Simulation summary

* (110)-oriented ZnCuNi₂ surface in Fm3̄m, 6.0-Å-thick slab: PET-OMat-S (machine-learned potential) surface energy γ 1.75 J/m^2
* ZnTiO₃ (zinc metatitanate) in Pna2₁, (010)-oriented surface, 5.1-Å-thick slab: r2SCAN meta-GGA surface energy γ 1.22 J/m^2
* (112̄0)-oriented Al₃Ga₂As₅ surface in R3m, 6.1-Å-thick slab: DFT-LDA (remark: doubtful: it includes the strain energy of another functional's geometry) surface energy γ 0.92 J/m^2
* ZrTaIr2Si2 in Pmn21, (100) surface, 7.8 Å film: r2SCAN meta-GGA surface energy γ 2.79 J/m^2
* (010)-oriented ZnCd₂S₂Se surface in Cm, 8.0-Å-thick slab: revPBE (remark: doubtful: it includes the strain energy of another functional's geometry) surface energy γ 0.27 J/m^2
* (112̄0)-oriented CuPt-ordered AlGaAs₂ surface, 6.0-Å-thick slab: PET-OMAD-S (machine-learned potential) surface energy γ 0.74 J/m^2
* (010)-oriented AlIn₂PAs₂ surface in Cm, 8.4-Å-thick slab: PBEsol+D3(BJ) (remark: doubtful: it includes the strain energy of another functional's geometry) surface energy γ 0.92 J/m^2
* (100)-oriented V₂Nb₅ surface in C2/m, 13.9-Å-thick slab: r2SCAN meta-GGA (remark: doubtful: it includes the strain energy of another functional's geometry) surface energy γ 2.29 J/m^2
* (0001)-oriented corundum-type dititanium trioxide surface, 7.0-Å-thick slab: DFT (PBE) surface energy γ 1.54 J/m^2
* (100)-oriented MoW₂ surface in C2/m, 4.8-Å-thick slab: r2SCAN meta-GGA (remark: doubtful: it includes the strain energy of another functional's geometry) surface energy γ 4.16 J/m^2
* (111)-oriented body-centered cubic molybdenum surface, 6.3-Å-thick slab: DFT (PBEsol) surface energy γ 3.46 J/m^2 [expt.: Mo (Im-3m): mean surface energy 2.6 J/m²]
* (0001)-oriented trigonal tellurium surface, 9.9-Å-thick slab: DFT (PBE) surface energy γ 0.32 J/m^2
* (001)-oriented beta-cobalt metal surface, 3.5-Å-thick slab: DFT-LDA (remark: doubtful: it includes the strain energy of another functional's geometry) surface energy γ 3.16 J/m^2 [expt.: Co (Fm-3m): mean surface energy 2.282 J/m² (high temperature, near melting point)]
* TiTaSi2 in Immm, (010) surface, 6.8 Å film: DFT (PBE) surface energy γ 1.42 J/m^2
* SbAs (antimony arsenide) in R3m, (112̄0)-oriented surface, 4.0-Å-thick slab: DFT (PBE) (remark: doubtful: it includes the strain energy of another functional's geometry) surface energy γ 0.21 J/m^2
* (010)-oriented ZnMg₃O₄ surface in C2/m, 6.0-Å-thick slab: SevenNet-l3i5 (machine-learned potential) surface energy γ 1.78 J/m^2
* (101̄0)-oriented anti-NiAs-type niobium(III) nitride surface, 7.7-Å-thick slab: rVV10 (remark: doubtful: it includes the strain energy of another functional's geometry) surface energy γ 2.37 J/m^2
* (100)-oriented Co₂ReWP₂ surface in Pmn2₁, 7.6-Å-thick slab: DFT (PBEsol) (remark: doubtful: it includes the strain energy of another functional's geometry) surface energy γ 2.80 J/m^2
* (110)-oriented WVGe₂Si₂ surface in P4/mmm, 6.8-Å-thick slab: DFT (PBEsol) surface energy γ 2.17 J/m^2
* MnP in Pnma, (001) surface, 11.6 Å film: r2SCAN meta-GGA (remark: doubtful: it includes the strain energy of another functional's geometry) surface energy γ 2.43 J/m^2
* (112̄0)-oriented NiFe₂CrTi₄ surface in R3m, 4.2-Å-thick slab: r2SCAN+rVV10 (remark: doubtful: it includes the strain energy of another functional's geometry) surface energy γ 2.74 J/m^2
* Cu (copper) in Fm3̄m, (001)-oriented surface, 7.3-Å-thick slab: DFT (PBE) surface energy γ 1.45 J/m^2 [expt.: Cu (fcc, Fm-3m): mean surface energy 1.75 J/m²]
* (100)-oriented ZrFe₂Si₂ surface in I4/mmm, 7.6-Å-thick slab: DFT-LDA (remark: doubtful: it includes the strain energy of another functional's geometry) surface energy γ 3.11 J/m^2
* (110)-oriented PtIrGeSi surface in Pmc2₁, 9.3-Å-thick slab: DFT-LDA (remark: doubtful: it includes the strain energy of another functional's geometry) surface energy γ 1.87 J/m^2
* (110)-oriented B2 CdSc surface, 7.4-Å-thick slab: PET-MAD-S 1.6 (machine-learned potential) surface energy γ 1.25 J/m^2
* Ga3AsSb2 in P3m1, (11-20) surface, 6.4 Å film: r2SCAN+D4 (remark: doubtful: it includes the strain energy of another functional's geometry) surface energy γ 0.69 J/m^2
* FeB (iron monoboride) in Pnma, (001)-oriented surface, 7.9-Å-thick slab: DFT (PBEsol) surface energy γ 3.34 J/m^2
* 6H-ZnS in P63mc, (10-10) surface, 4.3 Å film: revPBE+D3 surface energy γ 1.19 J/m^2
* (001)-oriented ScBN₂ surface in C2/m, 14.6-Å-thick slab: DFT (PBEsol) (remark: doubtful: it includes the strain energy of another functional's geometry) surface energy γ 0.68 J/m^2
* (112̄0)-oriented InKS₂ surface in R3̄m, 7.9-Å-thick slab: DFT (PBE) surface energy γ 0.14 J/m^2
* (0001)-oriented Pb₂Mo surface in P6₂22, 7.6-Å-thick slab: DFT (PBEsol) surface energy γ 0.89 J/m^2
* (100)-oriented Pd₂ThSi₂ surface in I4/mmm, 8.4-Å-thick slab: DFT (PBEsol) surface energy γ 1.86 J/m^2